Calculated properties

G0W0@ωB97X-D3(BJ)//ωB97X-D3(BJ) run on gaseous GeCl2(PMe3), name: dichloro(trimethylphosphine)germanium (remark: not checked against measurements) finished: binding energy of occupied level 15 counted down from the HOMO, degenerate levels counted once = 23.4 eV, binding energy of occupied level 16 counted down from the HOMO, degenerate levels counted once = 23.4 eV, binding energy of occupied level 17 counted down from the HOMO, degenerate levels counted once = 24.0 eV, binding energy of occupied level 18 counted down from the HOMO, degenerate levels counted once = 25.3 eV